Calculated properties

Within optB88-vdW, the (101) surface of Sc2HfP2 [P4/mbm] (12.7 Å film) is found to have a DOS within ~0.2 eV of E_F of 0.856 states/eV per atom. Within DFT-r2SCAN, the Pd-Al-Co compound Pd4Al7Co [Amm2] (middle dopant pair) (remark: doubtful) is found to have a DOS within ~0.4 eV of E_F of 0.425 states/eV per atom, a spin polarization near the Fermi level of -13.10 %, a total spin moment per cell of 3.631 μ_B and an E(pair) − E(isolated defects) of -0.105 eV. In the lab, CoSi (P213) shows a work function of 4.87 eV (polycrystal). Within DFT-r2SCAN, the (1 0 0) face of cobalt silicide (CoSi) [Pnma] (7.9 Å thick film) is found to have an E_vac − E_F of 4.9 eV. The point defect Vac_{Ba}^× in cesium barium niobium oxide (CsBa2Nb3O10) [P4/mmm] (32-site supercell, all Δμ = 0 relative to the elemental phases) was studied in SCAN (remark: doubtful: it includes the strain energy of another functional's geometry), where its E_form equals 10.0 eV. Within DFT-HSE06, the point defect Vac_{Pt}^× (next to 10 Pt and 2 Te) in platinum telluride (Pt8Te) [I4/mmm] (27-atom supercell) is found to have a DOS within ~0.4 eV of E_F of 0.664 states/eV per atom. Within DFT-PBEsol, K2Hf2Br5Cl [Amm2] is found to have a formation enthalpy of -1.4 eV/atom. strontium tin selenide (SrSnSe2) [Cm] was studied in DFT-r2SCAN, where its volume per atom equals 30 Å^3/atom. Within DFT-r2SCAN, the Y-Cu-Ga-Al compound Y3CuGa2Al3 [P31m] is found to have a cell length a of 6.947 angstrom and a c of 4.252 angstrom. The (001) surface of HfTaSi [I4/mmm] (21.7 Å film) was studied in DFT-r2SCAN, where its E_surf equals 2.1 J m⁻². Within DFT-r2SCAN, a (001)-cut slab of Mg-Zr-Zn compound Mg2Zr2Zn (thickness ≈ 10 Å, indices referred to the ordered cell, Hg substituted for the outermost Mg) is found to have an E_vac − E_F of 3.9 eV. The (1 1 0) face of Mo-Rh compound MoRh [P4/mmm] (7.7 Å thick film) was studied in DFT-HSE06, where its E_vac − E_F equals 4.5 eV. The point defect Vac_{C}^× (site 1 of 4) in SnSi5C6 [Pmm2] (72-atom supercell) was studied in DFT-HSE06, where its calculated widest band gap in the vicinity of the Fermi level equals 1.061 eV and its largest local magnetic moment (spin contribution) equals 0.026 μ_B. Within HSEsol, zirconium niobium carbide (ZrNb2C2) [Immm] is found to have a DOS within ~0.2 eV of E_F of 0.248 states/eV per atom. A neutral Ir vacancy in Hf5IrNi2 [Fmmm] (32-atom cell, from the pure elements) was studied in DFT-PBEsol, where its E_form equals 4.1 eV. Within rMS-RPBEl, the point defect Vac_{B}^× (site 3 of 3) in hafnium iron boride (HfFeB4) [Cmmm] (24-site supercell, all Δμ = 0 relative to the elemental phases) (remark: doubtful: it includes the strain energy of another functional's geometry) is found to have an E_form of 2.1 eV. The (0 1 0) face of barium iridium oxide (Ba3IrO6) [C2/m] (6.0 Å thick film) was studied in HISS (remark: not the ground state), where its CBM depth below vacuum equals 2.3 eV. Within DFT-r2SCAN, the (0 0 1) face of V-Mn-Pd compound V2MnPd6 [C2/m] (7.7 Å thick film) is found to have an average nearest-neighbor distance of 2.591 angstrom, a vertical distance between the film's topmost and bottommost nuclei of 6.819 angstrom and a shortest interatomic contact of 2.571 angstrom. Within DFT-PBEsol, Ni substituting for Ta in Ta2Si [I4/mcm] (1 in 16) is found to have a substitution energy of 1.2 eV. Within HSE06+D3(BJ), the point defect Zn_{Se} in beta-InSe (1-in-16 replacement) is found to have a calculated E_LUMO − E_HOMO of 0.000 eV. Pb substituting for Zr (8-fold site) in Zr5Ge3O [P-31m] (1 in 30) was studied in DFT-HSE06, where its DOS within ~0.4 eV of E_F equals 0.378 states/eV per atom. Within HSE12s, the Sc-Au-Cu-Ga compound Sc4Au2CuGa [R-3m] is found to have a DOS within ~0.2 eV of E_F of 0.481 states/eV per atom. Within HISS, the (1 0 0) face of Fe-Co-Pd compound Fe4Co3Pd [I4/mmm] (5.8 Å thick film) is found to have an E_vac − E_F of 4.6 eV. Within DFT (LDA), Zr3GaO [Cmcm] is found to have a DOS within ~0.4 eV of E_F of 0.610 states/eV per atom. Ba2NiTe4O10Cl2 [P-1] was studied in N12, where its largest local magnetic moment (spin contribution) equals 1.466 μ_B.